Crystal, Space group, Case, Theory, Remark, Result
GeSn₄C, "Cm, No. 8", under 1.5 GPa pressure, DFT (PBEsol), -, lowest Γ-point phonon frequency excluding acoustic modes (imaginary reported as negative) 23.98 cm⁻¹
Y₂Au₂Te, "P-6m2, No. 187", -, HSEsol, -, lowest Γ-point phonon frequency excluding acoustic modes (imaginary reported as negative) 48.13 cm⁻¹
rocksalt GaTe, "Fm-3m, No. 225", uniaxial strain ε = -3% along [111], DFT-LDA, -, lowest Γ-point phonon frequency excluding acoustic modes (imaginary reported as negative) 92.61 cm⁻¹
cubic CdO2, Pa-3, -1.2% biaxial strain in the (110) plane, DFT (PBEsol), -, lowest Γ-point phonon frequency excluding acoustic modes (imaginary reported as negative) 76.68 cm⁻¹; mean electronic dielectric constant ε∞ 4.545; directionally averaged long-wavelength refractive index 2.132
InGaAsP, "P-4m2, No. 115", uniaxial strain ε = +1.5% along [001], PET-OMat-S (machine-learned potential), -, lowest Γ-point phonon frequency excluding acoustic modes (imaginary reported as negative) 50.64 cm⁻¹
MnFe₂Co, "R-3m, No. 166", -, DFT (PBEsol), doubtful, lowest Γ-point phonon frequency excluding acoustic modes (imaginary reported as negative) 117.7 cm⁻¹
CaScAu₂Ga₂, "P-3m1, No. 164", under 8 GPa pressure, PET-OMAD-S (machine-learned potential), -, lowest Γ-point phonon frequency excluding acoustic modes (imaginary reported as negative) 74.12 cm⁻¹
BiInS₂, "R3m, No. 160", -, PET-OMat-S (machine-learned potential), -, lowest Γ-point phonon frequency excluding acoustic modes (imaginary reported as negative) 43.36 cm⁻¹
La2CdSi, Fm-3m, -, DFT (PBEsol), -, lowest Γ-point phonon frequency excluding acoustic modes (imaginary reported as negative) 107.1 cm⁻¹; electron-phonon coupling constant λ 0.554; electronic mean free path ℓ at 300 K 4.493 nm
BaCu₂, "P6/mmm, No. 191", in the unit cell of BaAu₂, DFT (PBEsol), -, lowest Γ-point phonon frequency excluding acoustic modes (imaginary reported as negative) 53.67 cm⁻¹
SrGaN, "P4/nmm, No. 129", -, r2SCAN meta-GGA, -, lowest Γ-point phonon frequency excluding acoustic modes (imaginary reported as negative) 56.02 cm⁻¹
zincblende CdSe, "F-43m, No. 216", "(110) in-plane biaxial strain of -3%, no out-of-plane cell relaxation", HSE06 hybrid DFT, -, lowest Γ-point phonon frequency excluding acoustic modes (imaginary reported as negative) 179.3 cm⁻¹
InHBr, "C2/m, No. 12", -, r2SCAN meta-GGA, -, lowest Γ-point phonon frequency excluding acoustic modes (imaginary reported as negative) -87.04 cm⁻¹; mean electronic dielectric constant ε∞ 3.744; directionally averaged long-wavelength refractive index 1.935
LiLa2NbO6, P21/c, -0.5% biaxial strain in the (001) plane, r2SCAN meta-GGA, -, lowest Γ-point phonon frequency excluding acoustic modes (imaginary reported as negative) 72.06 cm⁻¹; mean electronic dielectric constant ε∞ 4.600; directionally averaged long-wavelength refractive index 2.145
Ir₇Ga, "Fm-3m, No. 225", -, DFT (PBEsol), -, lowest Γ-point phonon frequency excluding acoustic modes (imaginary reported as negative) 78.26 cm⁻¹
Mo2WSe6, Cm, at 1.5 GPa, r²SCAN+D3(BJ), -, lowest Γ-point phonon frequency excluding acoustic modes (imaginary reported as negative) 118.1 cm⁻¹
BaMgAl₃, "I-4m2, No. 119", uniaxial strain ε = +2% along [100], SevenNet-l3i5 (machine-learned potential), -, lowest Γ-point phonon frequency excluding acoustic modes (imaginary reported as negative) 82.93 cm⁻¹
LiLu2RuO6, P21/c, -0.8% uniaxial strain along [010], PET-OMat-S (machine-learned potential), -, lowest Γ-point phonon frequency excluding acoustic modes (imaginary reported as negative) 58.43 cm⁻¹
In₂GaAlSb₄, "I-42m, No. 121", -, PET-MAD-S 1.6 (machine-learned potential), -, lowest Γ-point phonon frequency excluding acoustic modes (imaginary reported as negative) 49.51 cm⁻¹; directionally averaged lattice thermal conductivity κL at 300 K 13.20 W m⁻¹ K⁻¹; lattice contribution to the thermal conductivity normal to the c axis at 300 K 13.97 W m⁻¹ K⁻¹; lattice thermal conductivity in the c direction at 300 K 11.66 W m⁻¹ K⁻¹; orientation-averaged phonon thermal conductivity at 300 K for isotopically pure material 13.28 W m⁻¹ K⁻¹
Hf₅Cd, "P4/mmm, No. 123", "uniaxially strained by +2% along [100], zero transverse strain", DFT (PBEsol), -, lowest Γ-point phonon frequency excluding acoustic modes (imaginary reported as negative) 50.79 cm⁻¹
BaSr₂CaSe₄, "P2/m, No. 10", uniaxial strain ε = -3% along [100], r2SCAN meta-GGA, -, lowest Γ-point phonon frequency excluding acoustic modes (imaginary reported as negative) 62.96 cm⁻¹
IrCu₂Al, "F-43m, No. 216", -, DFT (PBEsol), -, lowest Γ-point phonon frequency excluding acoustic modes (imaginary reported as negative) 146.1 cm⁻¹
ScCd₃AlO₆, "R3m, No. 160", -, r2SCAN meta-GGA, -, lowest Γ-point phonon frequency excluding acoustic modes (imaginary reported as negative) 24.35 cm⁻¹
Ge4RuP4, P1, +1.5% biaxial strain in the (001) plane, PET-MAD-S 1.6 (machine-learned potential), -, lowest Γ-point phonon frequency excluding acoustic modes (imaginary reported as negative) 128.1 cm⁻¹
AgGaSe₂O₈, "C2/m, No. 12", -, r2SCAN meta-GGA, -, lowest Γ-point phonon frequency excluding acoustic modes (imaginary reported as negative) 47.64 cm⁻¹; mean electronic dielectric constant ε∞ 3.311; directionally averaged long-wavelength refractive index 1.820
Zr₄CN₃, "R-3m, No. 166", "[0001], [1-100] shear strain component = +1.5%", DFT (PBEsol), -, lowest Γ-point phonon frequency excluding acoustic modes (imaginary reported as negative) 123.5 cm⁻¹
CdZn3S2Te2, R3m, -, DFT (PBEsol), -, lowest Γ-point phonon frequency excluding acoustic modes (imaginary reported as negative) 25.73 cm⁻¹
antiperovskite Ca₃SnO, -, -, PET-OMat-S+D3(BJ) (machine-learned potential), -, lowest Γ-point phonon frequency excluding acoustic modes (imaginary reported as negative) 118.4 cm⁻¹
MgHfAuZn, "F-43m, No. 216", -, DFT-LDA, -, lowest Γ-point phonon frequency excluding acoustic modes (imaginary reported as negative) 113.5 cm⁻¹
ZnS, "P3m1, No. 156", "(10-10) biaxial strain, ε = -0.5%", r2SCAN meta-GGA, -, lowest Γ-point phonon frequency excluding acoustic modes (imaginary reported as negative) 33.58 cm⁻¹
Cs₂OsO₂F₄, "C2/m, No. 12", -, r2SCAN meta-GGA, -, lowest Γ-point phonon frequency excluding acoustic modes (imaginary reported as negative) 57.00 cm⁻¹; mean electronic dielectric constant ε∞ 2.613; directionally averaged long-wavelength refractive index 1.617
Ge₃C, "R-3m, No. 166", "(0001) biaxial strain, ε = +1.6%", r2SCAN meta-GGA, -, lowest Γ-point phonon frequency excluding acoustic modes (imaginary reported as negative) 57.31 cm⁻¹